Compound; Case; Theory; Remark; EB(C 1s) (adsorbate-free surface E_vac = 0, calibrated to one experimental line) [eV]
fluorinated monoclinic HfO2(-111), with 18.3 F per nm²; C atom (bonded to 4 C) of intact adsorbed dicobalt hexacarbonyl tert-butylacetylene, coverage 0.76 per nm²; r²SCAN ΔSCF on r²SCAN+rVV10 geometries; "its lab check passed, but had no case like this; the surface is metastable, as it has a lower form; a bond of the surface opens; less sure, as electrons probably drifted into a level that the hole pulls down"; 291.33